DFT results

[r2SCAN meta-GGA] amorphous Ga-Zn mixed oxide with a molar Ga-to-Zn ratio of 5:1, Ga atom (neighbours O at 1.83, 1.87, 1.97, 1.99 and 2.03 Å; nearest metal Ga at 2.92 Å; 2.38 Å from the defect) at interstitial H (charge +1; as a hydroxyl; nearest metals Ga at 2.3 Å, Ga at 2.4 Å, Ga at 2.5 Å, Ga at 2.6 Å and Ga at 3.4 Å) (remark: such values missed their lab check; a learned potential made the glass; includes a lasting rearrangement of the glass): quadrupole coupling C_Q of ⁷¹Ga = -19.4 MHz, field-gradient asymmetry η = 0.74
[r2SCAN meta-GGA] amorphous In-Ga mixed oxide with a molar In-to-Ga ratio of 1:5, Ga atom (neighbours O at 1.80, 1.80, 1.82 and 1.90 Å; nearest metal Ga at 2.82 Å; 3.75 Å from the defect) at an O vacancy (charge +2; the missing O was bonded to 4 Ga; nearest metals Ga at 2.2 Å, Ga at 2.3 Å, Ga at 3.1 Å, Ga at 3.1 Å and Ga at 3.1 Å) (remark: such values missed their lab check; a learned potential made the glass; includes a lasting rearrangement of the glass): quadrupole coupling C_Q of ⁷¹Ga = 26.1 MHz, field-gradient asymmetry η = 0.69
[HSE06 on r2SCAN geometries] amorphous Ga₂O₃ (a-Ga₂O₃), Ga atom (bonded to 4 O; 3.46 Å from the defect) at an O vacancy (charge 0; the missing O was bonded to 4 Ga; nearest metals Ga at 1.2 Å, Ga at 1.7 Å, Ga at 2.2 Å, Ga at 2.5 Å and Ga at 3.5 Å) (remark: such values missed their lab check; a learned potential made the glass; the sign means little, as η is near 1): quadrupole coupling C_Q of ⁷¹Ga = -8.6 MHz
[r2SCAN meta-GGA] amorphous Ga-Zn mixed oxide with a molar Ga-to-Zn ratio of 2:1, Ga atom (bonded to 4 O; 3.23 Å from the defect) at an O vacancy (charge +2; the missing O was bonded to 2 Ga and 2 Zn; nearest metals Ga at 2.2 Å, Zn at 2.4 Å, Ga at 2.4 Å, Zn at 2.7 Å and Zn at 2.8 Å) (remark: such values missed their lab check; a learned potential made the glass): quadrupole coupling C_Q of ⁷¹Ga = 17.1 MHz, field-gradient asymmetry η = 0.22
[r2SCAN meta-GGA] amorphous In-Ga mixed oxide with a molar In-to-Ga ratio of 1:2, Ga atom (with a share of the trapped electrons; neighbours O at 1.86, 2.02 and 2.02 Å; nearest metal In at 2.64 Å; 4.79 Å from the defect) at interstitial H (charge -1; as a hydroxyl; nearest metals Ga at 2.4 Å, Ga at 2.5 Å, Ga at 2.8 Å, In at 2.9 Å and In at 3.2 Å) (remark: such values missed their lab check; a learned potential made the glass; metals trap two of the electrons, and in HSE06 such forms are almost never as stable as charge +1; includes a lasting rearrangement of the glass): quadrupole coupling C_Q of ⁷¹Ga = -37.2 MHz, field-gradient asymmetry η = 0.08
[r2SCAN with semicore states] amorphous In-Ga-Zn-O (In:Ga:Zn = 1:4:1), Ga atom (bonded to 5 O at 1.83 to 2.17 Å) (the lower in coupling of 2 such), defect-free quenched configuration #7 (remark: such values missed their lab check; a learned potential made the glass): quadrupole coupling C_Q of ⁷¹Ga = 18.6 MHz
[r2SCAN meta-GGA] amorphous Ga-Zn mixed oxide with a molar Ga-to-Zn ratio of 1:1, Ga atom (neighbours O at 1.85, 1.85 and 1.92 Å; H at 1.54 Å; nearest metal Ga at 3.08 Å; 1.54 Å from the defect) at an O vacancy holding two H (charge 0; as two H on metals; the missing O was bonded to 2 Ga and 1 Zn; nearest metals Ga at 1.7 Å, Ga at 2.9 Å, Ga at 3.1 Å, Zn at 3.6 Å and Ga at 3.7 Å) (remark: such values missed their lab check; a learned potential made the glass; includes a lasting rearrangement of the glass): quadrupole coupling C_Q of ⁷¹Ga = -28.8 MHz, field-gradient asymmetry η = 0.68
[r2SCAN meta-GGA] amorphous In-Ga-Zn-O (In:Ga:Zn = 2:3:1), Ga atom (bonded to 4 O; 3.66 Å from the defect) at interstitial H (charge -1; as H on metal; nearest metals Ga at 1.5 Å, Ga at 2.5 Å, Ga at 2.7 Å, In at 2.9 Å and In at 3.2 Å) (remark: such values missed their lab check; a learned potential made the glass; usually not the lowest form at this charge): quadrupole coupling C_Q of ⁷¹Ga = -20.0 MHz, field-gradient asymmetry η = 0.73